Computed values

With WC, we obtain for FeCo₉ in P6̄m2 (at 4.5 GPa) a magnetization M of 1.6 μB/atom.

With LDA, we obtain for FeSe in Cmme (+2.4% biaxial strain in the (001) plane) a magnetization M of 0.0 μB/atom.

With PBE, we obtain for Co₃Pd₂Ni₃ in Pm a magnetization M of 1.0 μB/atom.

With r2SCAN, we obtain for Pt₃Fe₂Ni in Pmm2 a magnetization M of 1.3 μB/atom.

With LDA, we obtain for Mn₆MgInC₂ in Fm3̄m (spins ferromagnetic) a magnetization M of 0.9 μB/atom.

Calculations on a freestanding sheet of CdNiTiTe₄ (+0.5% biaxial strain in its plane) with WC yield a magnetization M of 0.0 μB/atom.

Calculations on PdRuSi in P6̄2m (-1% biaxial strain in the (0001) plane) with PBE yield a magnetization M of 0.0 μB/atom.

With PBE, we obtain for Tl₂OsCl₃Br₃ in Fmm2 (+3.6% biaxial strain in the (001) plane) a magnetization M of 0.2 μB/atom.

As measured, VMn2Al (Fm-3m) has a saturation moment per atom of 0.485 μB (L21, 5 K). Calculations on Heusler VMn₂Al in Fm3̄m with PBE (remark: doubtful) yield a magnetization M of 0.5 μB/atom.

With r2SCAN, we obtain for MgMnOS in Cm (+3.6% uniaxial strain along [100]) a magnetization M of 0.0 μB/atom.

Calculations on SrBaMn₂O₅ in Pmmm with PBE yield a magnetization M of 0.8 μB/atom.

With PBE+U, we obtain for Na₂CrV₂O₈ in Pba2 a magnetization M of 0.2 μB/atom.

With BLYP, we obtain for MnFe₂Ni₃ in C2/m (-0.5% biaxial strain in the (100) plane) a magnetization M of 1.5 μB/atom.

Calculations on hexagonal Gd₂O₃ (+2% biaxial strain in the (0001) plane) with PBEsol yield a magnetization M of 2.8 μB/atom.

With r2SCAN+rVV10, we obtain for ScBiTi₂O₆ in R3 a magnetization M of 0.2 μB/atom.

With PBE+U, we obtain for CsCo₃F₁₀ in Pma2 a magnetization M of 0.0 μB/atom.